Simulation summary

ZrO₂:(Ba,W) in the polar Pca2₁ phase, on 6.25% and 6.25% of cation sites respectively, stress-free, one quasi-random Zr28Ba2W2O64 cell, lowest unconstrained path found for polarization reversal in 32 formula units
functional: HSE06 on r2SCAN+rVV10 geometries
calculated band gap (at the transition state): 4.14 eV

Ag monomer at a close-packed step on Nb(110)
functional: r2SCAN+rVV10
remark: this method missed its lab check on barriers; the program warned about an electronic state; the slab's magnetism may be an artefact
hopping barrier on the upper terrace: 0.266 eV
hopping barrier along the step's foot: 0.269 eV
barrier for descending the step by a hop, from its upper edge: 0.534 eV
Ehrlich-Schwoebel barrier by a hop (descent saddle less terrace saddle): 0.445 eV
barrier for descending the step by exchange, from its upper edge: 0.971 eV
Ehrlich-Schwoebel barrier by exchange (descent saddle less terrace saddle): 0.882 eV

Mn in place of Al at the RuAl(110) / 3C-SiC(111) (Si-terminated) coincidence interface, one solute atom per 1.64 nm², matched at 13:20 surface cells, rotated by 16.1°, SiC strained by 0.8% and -1.3%
functional: r²SCAN
remark: this method missed its lab check; an idealized interface, with no sites tried inside the SiC
Rice-Wang change in the work of separation per solute atom (negative if embrittling) (solute on the RuAl fracture surface): -0.03 eV
change in the work of separation per area (solute on the RuAl fracture surface): 0.00 J/m²

adsorbate-free GaN(112̄0), reaction GeH4(g) → GeH3* + H* (dissociative adsorption; GeH3 goes to the Ga atom and H to the N atom) at two bonded surface atoms (bare Ga and bare N), 1.14 nm² cell
functional: rev-vdW-DF2//r2SCAN+rVV10
remark: r2SCAN+rVV10 missed its lab check on barriers
activation barrier (largest rise from a minimum to a saddle): 0.69 eV

an extra Mo atom in amorphous TeO2, mean over cells' lowest sites
functional: r2SCAN+rVV10 on r2SCAN geometries
remark: not checked against measurements; a learned potential made the glass
transition level above valence band (+6/+5): 1.11 eV

Mo(110)-(2×1) with 0.5 ML of O in threefold hollow sites, O atom (bonded to C, and to 2 Mo of the surface; one of 2 alike) of intact adsorbed tricarbonyl(1,3-cyclohexadiene)ruthenium, coverage 0.89 per nm²
functional: r2SCAN ΔSCF on r2SCAN+rVV10 geometries
remark: its lab check passed, but had no case like this; a bond of the surface opens
core-level O 1s binding energy (from the Fermi level, calibrated to one measured line): 531.45 eV

ferroelectric Pca2_1 ZrO₂(001) film sandwiched between Mo(110) electrodes under short-circuit conditions, 8 cation planes thick, bcc Mo strained to fit the film, abrupt single-domain model, polarization counted from cubic fluorite, with 1/2 O removed for each outermost cation at its top interface, polarized toward the top interface
functional: PBEsol with a finer k-mesh on r2SCAN+rVV10 geometries
remark: the same calculation in HSE06 missed its lab check
electron barrier (interface that the polarization points away from): 1.16 eV
electron barrier (interface that the polarization points toward): 0.87 eV
hole barrier (interface that the polarization points away from): 2.70 eV
hole barrier (interface that the polarization points toward): 2.99 eV

amorphous mixed oxide of indium, gallium and zinc in the atomic proportions 1:1:2, O atom (bonded to 1 In, 1 Ga and 2 Zn; 3.81 Å from the defect) at interstitial H (charge -1; as a hydroxyl; nearest metals Zn at 2.4 Å, Zn at 2.5 Å, Zn at 2.6 Å, Zn at 2.7 Å and In at 2.8 Å)
functional: HSE06 on r2SCAN geometries
remark: such values missed their lab check; a learned potential made the glass; it may ionize in a larger cell; metals trap two of the electrons, and in HSE06 such forms are almost never as stable as charge +1
quadrupole coupling C_Q of ¹⁷O: -2.13 MHz

zincblende GaAs, S(As)–V(Ga) pair, charge -1, spin 1/2, about Cs symmetry, nucleus: Ga with 4 As at 2.43 to 2.48 Å, 2.43 Å from the atom with the most spin, mean of 2 alike
functional: r2SCAN on HSE06 geometries
net spin on the atom (in its Voronoi cell): 0.007 electrons

intermediate in the aqueous oxidation of the Si-H bond of SiH(SiH3)2-H (a cluster model of silicon) by H2O2, 1 further explicit water, etchant at 1 mol/L, multistep oxidation; at this point: adduct
functional: ωB97M-V/SMD//B3LYP-D4
Si-H Wiberg bond order (bond to the leaving group): 0.90
intrinsic atomic orbital charge on the central Si: 0.34 e
intrinsic atomic orbital charge on the leaving H: -0.15 e
Si-O Wiberg bond order (new bond): 0.26

V_In near the In₀.₅Ga₀.₅As/InP(001) interface, with the In₀.₅Ga₀.₅As pseudomorphic, 6.7 Å into the InP from interface 1, at a site bonded to 4 P
functional: r²SCAN
remark: one site in one model; one charge is only metastable; the defect moves or rebonds away from this site; the same calculation in HSE06 missed its lab check
transition level above valence band of In0.5Ga0.5As (+3/+1): -0.38 eV
transition level above valence band of In0.5Ga0.5As (+1/0): 0.57 eV
transition level above valence band of In0.5Ga0.5As (+1/-3): 0.36 eV

amorphous InGaZnO₄ quenched at 3 K/ps, Ga atom (bonded to 4 O; 3.27 Å from the defect) at an O vacancy with one H 4.4 Å away (charge +1; as H on metal; the missing O was bonded to 2 Ga and 1 Zn; the metals nearest to the vacant site are Ga at 1.8 Å, Ga at 2.0 Å, Zn at 2.7 Å, Zn at 2.9 Å and Zn at 3.2 Å)
functional: r²SCAN
remark: not checked against measurements; a learned potential made the glass; without the cell's charged background, about 0.2 eV higher per unit of positive charge; with the core hole its sign may differ
initial-state Ga 1s binding-energy shift (relative to its element's mean in the defect-free film): 0.05 eV
initial-state Ga 1s binding-energy shift (relative to the same atom without the defect): 0.04 eV